DFT results

r²SCAN+rVV10 gives ThI3Cl (C2/m) a Cl NQCC (absolute value) of 9.55 MHz and a highest zero-field quadrupole resonance frequency of the Cl nuclei of 5.44 MHz.
r2SCAN gives Bi3Mg2Nb3O14 (R-3m, no. 166) a Nb NQCC (absolute value) of 79.0 MHz and a highest zero-field quadrupole resonance frequency of the Nb nuclei of 12.3 MHz.
r2SCAN gives TaVNiIr (Pmmm, no. 47) a V NQCC (absolute value) of 2.42 MHz, a highest zero-field quadrupole resonance frequency of the V nuclei of 0.517 MHz, a zz component of the Ni electric-field-gradient tensor in its principal axis system of -2.67 ×10²¹ V/m², an EFG asymmetry parameter η at the Ni site of 0.26, a Ni NQCC (absolute value) of 10.5 MHz and a highest zero-field quadrupole resonance frequency of the Ni nuclei of 5.29 MHz.
r2SCAN predicts that Sr2NiSbN (P4/mmm, no. 123) has a Ni NQCC (absolute value) of 5.29 MHz, a highest zero-field quadrupole resonance frequency of the Ni nuclei of 2.64 MHz, a zz component of the Sb electric-field-gradient tensor in its principal axis system of 37.0 ×10²¹ V/m², an EFG asymmetry parameter η at the Sb site of 0.00, a Sb NQCC (absolute value) of 486 MHz and a highest zero-field quadrupole resonance frequency of the Sb nuclei of 146 MHz.